## pair of neutral He and Rb atoms in vacuum, lowest electronic state found, spin-unrestricted
scalar-relativistic r2SCAN results
difference between the numbers of majority- and minority-spin electrons at 0.3 Å: 1
difference between the numbers of majority- and minority-spin electrons at 0.35 Å: 1
difference between the numbers of majority- and minority-spin electrons at 0.4 Å: 1
difference between the numbers of majority- and minority-spin electrons at 0.45 Å: 1
difference between the numbers of majority- and minority-spin electrons at 0.5 Å: 1
difference between the numbers of majority- and minority-spin electrons at 0.6 Å: 1

## pair of neutral Li and Zn atoms in vacuum, lowest electronic state found, spin-unrestricted
scalar-relativistic Hartree-Fock results
remark: unlike r2SCAN's
difference between the numbers of majority- and minority-spin electrons at 0.6 Å: 3
difference between the numbers of majority- and minority-spin electrons at 0.7 Å: 3

## an isolated pair of neutral B and Y atoms, lowest electronic state found, spin-unrestricted
scalar-relativistic r2SCAN results
difference between the numbers of majority- and minority-spin electrons at 0.4 Å: 0.00
difference between the numbers of majority- and minority-spin electrons at 0.45 Å: 0.00
difference between the numbers of majority- and minority-spin electrons at 0.5 Å: 0.00
difference between the numbers of majority- and minority-spin electrons at 0.6 Å: 0.00
difference between the numbers of majority- and minority-spin electrons at 0.7 Å: 0.00
difference between the numbers of majority- and minority-spin electrons at 0.8 Å: 0.00

## pair of neutral Cr and Ge atoms in vacuum, lowest electronic state found, spin-unrestricted
scalar-relativistic Hartree-Fock results
remark: unlike r2SCAN's
difference between the numbers of majority- and minority-spin electrons at 1 Å: 2
difference between the numbers of majority- and minority-spin electrons at 1.1 Å: 4
difference between the numbers of majority- and minority-spin electrons at 2 Å: 8
difference between the numbers of majority- and minority-spin electrons at 2.2 Å: 8

## pair of neutral B and Ge atoms in vacuum, lowest electronic state found, spin-unrestricted
scalar-relativistic MP2 results
remark: unlike r2SCAN's
difference between the numbers of majority- and minority-spin electrons at 1.5 Å: 3

## an isolated pair of neutral Mn and Ge atoms, lowest electronic state found, spin-unrestricted
scalar-relativistic PBE0 results
remark: unlike r2SCAN's
difference between the numbers of majority- and minority-spin electrons at 1.3 Å: 5
difference between the numbers of majority- and minority-spin electrons at 1.4 Å: 3

## an isolated pair of neutral Pd and Os atoms, lowest electronic state found, spin-unrestricted
scalar-relativistic ωB97M-V results
remark: unlike r2SCAN's
difference between the numbers of majority- and minority-spin electrons at 1.2 Å: 0.00
difference between the numbers of majority- and minority-spin electrons at 1.4 Å: 0.00
difference between the numbers of majority- and minority-spin electrons at 1.6 Å: 2

## pair of neutral N and Pd atoms in vacuum, lowest electronic state found, spin-unrestricted
scalar-relativistic r2SCAN results
difference between the numbers of majority- and minority-spin electrons at 0.5 Å: 3
difference between the numbers of majority- and minority-spin electrons at 0.6 Å: 1
difference between the numbers of majority- and minority-spin electrons at 0.7 Å: 1
difference between the numbers of majority- and minority-spin electrons at 0.8 Å: 1
difference between the numbers of majority- and minority-spin electrons at 0.9 Å: 1
difference between the numbers of majority- and minority-spin electrons at 1 Å: 1

## an isolated pair of neutral O and Cl atoms, lowest electronic state found, spin-unrestricted
scalar-relativistic r2SCAN results
difference between the numbers of majority- and minority-spin electrons at 0.35 Å: 1
difference between the numbers of majority- and minority-spin electrons at 0.4 Å: 1
difference between the numbers of majority- and minority-spin electrons at 0.45 Å: 1
difference between the numbers of majority- and minority-spin electrons at 0.5 Å: 1
difference between the numbers of majority- and minority-spin electrons at 0.6 Å: 1
difference between the numbers of majority- and minority-spin electrons at 0.7 Å: 1

## pair of neutral C and In atoms in vacuum, lowest electronic state found, spin-unrestricted
scalar-relativistic r2SCAN results
difference between the numbers of majority- and minority-spin electrons at 1.6 Å: 1
difference between the numbers of majority- and minority-spin electrons at 1.8 Å: 3
difference between the numbers of majority- and minority-spin electrons at 2 Å: 3

## pair of neutral Cu and I atoms in vacuum, lowest electronic state found, spin-unrestricted
scalar-relativistic LDA results
remark: unlike r2SCAN's
difference between the numbers of majority- and minority-spin electrons at 0.4 Å: 2
difference between the numbers of majority- and minority-spin electrons at 0.6 Å: 0.00

## pair of neutral N and Xe atoms in vacuum, lowest electronic state found, spin-unrestricted
scalar-relativistic r2SCAN results
difference between the numbers of majority- and minority-spin electrons at 1.8 Å: 1
difference between the numbers of majority- and minority-spin electrons at 2 Å: 1
difference between the numbers of majority- and minority-spin electrons at 2.2 Å: 3
difference between the numbers of majority- and minority-spin electrons at 2.4 Å: 3
difference between the numbers of majority- and minority-spin electrons at 2.6 Å: 3
difference between the numbers of majority- and minority-spin electrons at 2.8 Å: 3

## pair of neutral Cl and V atoms in vacuum, lowest electronic state found, spin-unrestricted
scalar-relativistic ωB97M-V results
remark: unlike r2SCAN's
difference between the numbers of majority- and minority-spin electrons at 1.1 Å: 4
difference between the numbers of majority- and minority-spin electrons at 1.2 Å: 2
difference between the numbers of majority- and minority-spin electrons at 1.3 Å: 2
difference between the numbers of majority- and minority-spin electrons at 1.4 Å: 2
difference between the numbers of majority- and minority-spin electrons at 1.5 Å: 2
difference between the numbers of majority- and minority-spin electrons at 1.6 Å: 2

## an isolated pair of neutral Pt and Hg atoms, lowest electronic state found, spin-unrestricted
scalar-relativistic r2SCAN results
difference between the numbers of majority- and minority-spin electrons at 1.3 Å: 0.00
difference between the numbers of majority- and minority-spin electrons at 1.4 Å: 0.00
difference between the numbers of majority- and minority-spin electrons at 1.5 Å: 0.00
difference between the numbers of majority- and minority-spin electrons at 1.6 Å: 0.00
difference between the numbers of majority- and minority-spin electrons at 1.8 Å: 0.00
difference between the numbers of majority- and minority-spin electrons at 2 Å: 0.00

## an isolated pair of neutral Ar and K atoms, lowest electronic state found, spin-unrestricted
scalar-relativistic r2SCAN results
difference between the numbers of majority- and minority-spin electrons at 1.3 Å: 1
difference between the numbers of majority- and minority-spin electrons at 1.4 Å: 1
difference between the numbers of majority- and minority-spin electrons at 1.5 Å: 1
difference between the numbers of majority- and minority-spin electrons at 1.6 Å: 1
difference between the numbers of majority- and minority-spin electrons at 1.8 Å: 1
difference between the numbers of majority- and minority-spin electrons at 2 Å: 1

## pair of neutral Sr and Sn atoms in vacuum, lowest electronic state found, spin-unrestricted
scalar-relativistic ωB97M-V results
remark: unlike r2SCAN's
difference between the numbers of majority- and minority-spin electrons at 0.7 Å: 0.00
difference between the numbers of majority- and minority-spin electrons at 2.2 Å: 0.00